{"compound": "BL CrCuP2S6", "method": "r²SCAN+rVV10", "W_sep [J m⁻²]": 0.281, "interlayer shear stiffness [GPa/nm]": 14.0, "spacing between the closest atomic planes of the two layers [Å]": 3.12}
{"compound": "Ia-3 Dy2O3(110) on Fm-3m Cs2TeCl6(110)", "method": "r²SCAN+rVV10 with HSE06 band edges", "remark": "4f levels left out", "VBO (film relative to the substrate) [eV]": 0.425, "CBO (film relative to the substrate) [eV]": 2.73}